First-principles data

Task: estimate the HSE06 result for Ba2Bi2S5 (#12).
Answer: computed Eg (direct) 2.107 eV

Task: estimate the HSE06 result for the (10-11) surface plane of Zr3O2 (#167) (13.8 Å film).
Answer: computed energy band gap 0.00 eV

Task: estimate the r2SCAN result for the (100) surface of AgCd2GaSe4 (I-42m) (6.0 Å film).
Answer: ionization energy 5.95 eV

Task: estimate the SevenNet-0 (machine-learned potential) result for a copper substitutional on lead (next to 5 S and 1 Se) in Pb7SnS6Se2 (#2) (1 in 14).
Answer: substitution energy 0.89 eV

Task: estimate the PBEsol result for Y substituting for Nb in AlB2-type NbB2 (P6/mmm) (1 in 8) (remark: doubtful).
Answer: substitution energy 0.20 eV

Task: estimate the PBE0 result for a neutral vacant hydrogen site in LiH3N3C3O3Cl (#160) (28-atom cell) (remark: doubtful).
Answer: computed widest gap in the density of states around EF 3.336 eV

Q: What does r2SCAN give for MnNiV2O7 (#5) (remark: not the ground state)?
A: The average nearest-neighbor distance around Ni (CN = 6) is 2.052 Å and the average nearest-neighbor distance around Mn (CN = 6) is 2.168 Å.

Q: What does HSE06 give for Li2WO4-IV?
A: The formation enthalpy is -2.26 eV per atom.
In experiments on Li2WO4 (trigonal, R-3), the formation enthalpy is -1604 kJ/mol.